Simulation summary

SiH3Cl on a C54 TiSi2(131) surface terminated by both Si and Ti atoms (indexed with a < b < c)
functional: rev-vdW-DF2
remark: some starts fell apart, so it may be short-lived
shortest bond from adsorbate Si to surface Ti: 2.56 Å
shortest bond from adsorbate H to surface Ti: 1.85 Å
shortest bond from adsorbate Cl to surface Ti: 2.33 Å
longest Si-H bond length within the adsorbate: 1.68 Å
Si-Cl bond length within the adsorbate: 2.51 Å